Calculated properties

formula & symmetry & theory & remark & Ba$_{3}$V$_{2}$O$_{8}$–Sr$_{3}$V$_{2}$O$_{8}$ mixing energy (R$\bar{3}$m endmembers as reference) [meV per atom] \\
\hline
BaSr$_{2}$V$_{2}$O$_{8}$ & R3m, #160 & MS0 & doubtful: it includes the strain energy of another functional's geometry & 15.95 \\